Calculated properties

At the DFT-PBE level, the (111) surface of antifluorite Li2Te (space group Fm-3m) (11.3 Å film) shows a computed energy gap of 2.85 eV.

At the MACE-MPA-0+D3(BJ) (machine-learned potential) level, Zn substituting for Cu in CuInS2 (space group P63/mmc) (1 in 8) shows a substitution energy E_sub of -0.20 eV.

According to DFT (LDA), a sheet of Sb4Se3Te3 (remark: doubtful) has an E_vac − E_VBM of 4.70 eV.

According to DFT-r2SCAN, Se substituting for N in AlN (space group F-43m) (1 in 16) has a lattice constant a of 4.441 Å, an average distance from the dopant site to its 4 nearest neighbors of 2.323 Å and a ΔV_atom/V_atom of 5.151 %.

According to DFT-r2SCAN, the (010) surface of Ni2SiGe (space group Pmc21) (11.3 Å film) (remark: doubtful: it includes the strain energy of another functional's geometry) has a surface energy σ of 2.18 J/m^2.

At the r2SCAN+D3(BJ) level, the (100) surface plane of orthorhombic Ga2AlP3 (space group #44) (11.7 Å thick film) shows a computed energy gap of 1.47 eV.

According to rev-vdW-DF2, a two-dimensional crystal of 2H-WTe2 (4 monolayers) (remark: doubtful) has a hole effective mass (harmonic mean over directions) of 0.416 m0.

According to DFT-HSE06, Sc3InAl2N6 (space group P3m1) has a computed width of the largest electronic gap close to EF of 1.638 eV and a computed electronic gap between occupied and empty levels of 1.638 eV.

At the DFT-PBEsol level, tetragonal KFe2As2 (space group #139) shows a V/N of 18.9 Å3/atom.

According to PBE+D3(BJ), the point defect Mo_W (site 4 of 4) in trigonal W4S3Se5 (space group #156) (substitution level 1/12) has a lattice constant a of 3.229 Å, a unit-cell edge length c of 25.03 Å, an average distance from the dopant site to its 6 nearest neighbors of 2.520 Å and a ΔV_atom/V_atom of -0.050 %.

At the DFT-PBE level, the (100) surface plane of alpha-ThSi2-type LaSi2 (space group #141) (8.7 Å thick film) (remark: doubtful) shows an average DOS within approximately ±0.2 eV of the Fermi level of 0.691 states/eV per atom.

According to DFT-PBE, the point defect In_Si in tetragonal Co2HfSi2 (space group #139) (with 10% indium) has an average DOS within approximately ±0.4 eV of the Fermi level of 0.610 states/eV per atom.

According to vdW-DF-C09, the (001) surface plane of orthorhombic W2MoSi6 (space group #21) (6.6 Å thick film) has a work function of 4.32 eV.

At the PET-MAD-S 1.6 (machine-learned potential) level, GaAl3SbAs3 (space group Pm) shows a V/N of 24.5 Å3/atom.

According to rev-vdW-DF2, orthorhombic Pb3GeSSeTe2 (space group #25) (remark: doubtful: it includes the strain energy of another functional's geometry) has an energy of mixing ΔE_mix (reference states: Pb4SSeTe2 and Ge4SSeTe2, both in space group Pmm2) of 7.398 meV atom⁻¹.

According to DFT-PBEsol, hexagonal Re2N (space group #194) has an average DOS within approximately ±0.2 eV of the Fermi level of 0.372 states/eV per atom.

At the PBE0@PBE level, hexagonal GaN shows a computed energy gap of 3.55 eV. Experimentally, it has a band gap of 3.4 eV (2H).

According to DFT (LDA), the neutral point defect v_Ga in tetragonal InGa2N3 (space group #119) (+2% biaxial epitaxial strain on (001) (ordered-phase indexing), 30-atom simulation cell) has a net spin magnetization integrated over the cell of 3 Bohr magnetons and a largest local magnetic moment (spin contribution) of 0.695 Bohr magnetons.

At the DFT-PBE level, the (100) surface of NiFe (space group P4/nmm) (3.7 Å film) shows a magnetic moment of 1.83 μB/atom.

At the PBE0 level, a neutral Al-on-Ga antisite (site 2 of 2) in Ga2AlAs3 (space group P3m1) (24-atom cell) shows a computed width of the largest electronic gap close to EF of 2.163 eV and a computed electronic gap between occupied and empty levels of 2.163 eV.

At the vdW-DF level, the neutral point defect O_i in trigonal Ta6CN2 (space group #149) (supercell size: 27 atoms, reference: pure elements) (remark: doubtful: it includes the strain energy of another functional's geometry) shows a formation energy E_f of -1.56 eV.

According to PW91, the (001) surface plane of cubic K3SbS4 (space group #217) (7.7 Å thick film) has an EA of 3.26 eV.

At the DFT-PBEsol level, the (100) surface plane of tetragonal CeAgSb2 (space group #129) (6.5 Å thick film) shows an average DOS within approximately ±0.2 eV of the Fermi level of 1.615 states/eV per atom and a largest local magnetic moment (spin contribution) of 0.774 Bohr magnetons.

According to PBE+D3(BJ), a two-dimensional crystal of monoclinic WMoS3Se (space group #6) (2 monolayers) (remark: doubtful) has an EA of 4.33 eV.